Substitutional Ta on the Cr site in CrLiKO$_{4}$ (I$\bar{4}$) (on 1 of 4 sublattice sites) was studied in PBEsol (remark: doubtful: the cell's symmetry or starting geometry may have kept it from a lower structure), where its largest local magnetic moment (spin contribution) equals 0.208 μB.
Within r2SCAN, a neutral Mo-on-P antisite (site 4 of 7) in Mo$_{3}$W$_{2}$Ta$_{2}$P$_{7}$ (P3m1) (pure-element reservoirs, 56-atom supercell) is found to have a ΔE$_{f}$ of 5.08 eV.
Within HSE06, a (010) slab of Ga$_{4}$IrFeY$_{2}$ (Amm2) (8.4 Å slab) (remark: not the ground state) is found to have an average DOS within approximately ±0.2 eV of the Fermi level of 0.385 states/eV per atom, a spin polarization P close to the Fermi level of -4.66 % and a largest local magnetic moment (spin contribution) of 3.156 μB.
A (001) slab of CsF$_{2}$ (I4/mmm) (10.7 Å slab) was studied in r²SCAN+SOC, where its surface energy σ equals 0.20 J/m2.
AlCu$_{2}$Ca (R3m) was studied in LDA (remark: doubtful: it includes the strain energy of another functional's geometry), where its formation energy equals -0.16 eV atom⁻¹.
Within r2SCAN, ordered ZnS$_{0.5}$Se$_{0.25}$Te$_{0.25}$ (P3m1) is found to have a lattice parameter a of 3.986 Å and a c of 26.19 Å.
In the lab, AlAs (F-43m) shows a band gap of 2.15 eV (300 K). Within HSE06, zinc-blende aluminum arsenide (F$\bar{4}$3m) is found to have a calculated largest E$_{g}$ near the Fermi energy of 2.119 eV and a calculated E$_{LUMO}$ − E$_{HOMO}$ of 2.119 eV.
AlSbSe$_{4}$ (C2/m) was studied in r²SCAN+D3(BJ), where its average DOS within approximately ±0.4 eV of the Fermi level equals 0.408 states/eV per atom.